Simulation summary

transition-state theory on rev-vdW-DF2//r²SCAN+rVV10 (no better than guessing on published processes) run on uncovered Cu(111) versus amorphous Al2O3 with a surface density of 7.2 F per nm², initial uptake of tetrakis(tert-butoxo)hafnium with no inhibitor, precursor gas at 10 Pa (remark: this method missed its lab check on sticking probabilities; first steps on ideal surfaces, not a film's selectivity; one patch of a glass that a learned potential made; the limits are for a further step that takes 1 s or no time; the slab has a lower form; this approach missed its lab check on selectivity; uptake on fluorinated Al2O3 may be too high) finished: lower limit of log10 of the uptake rate on Cu(111) over that on fluorinated Al2O3 at 250 °C = -7.8, lower limit of log10 of the uptake rate on Cu(111) over that on fluorinated Al2O3 at 350 °C = -9.7, maximum estimated log10 of the Cu(111) to fluorinated Al2O3 uptake-rate ratio at 250 °C = -4.9, maximum estimated log10 of the Cu(111) to fluorinated Al2O3 uptake-rate ratio at 350 °C = -5.4